Simulation summary

According to revPBE, Ni2PtFe (space group Pmma) has a ΔEf of -0.2 eV atom⁻¹.
According to r²SCAN, CaSnHf2O6 (space group Amm2) has a ΔEf of -3.2 eV atom⁻¹.
At the r²SCAN level, PbGe15 (space group P3m1) shows a ΔEf of 0.1 eV atom⁻¹.
According to r2SCAN+rVV10, lead tin fluoride (space group C2221) (relaxed from C2221 variant 1) has a ΔEf of -2.5 eV atom⁻¹.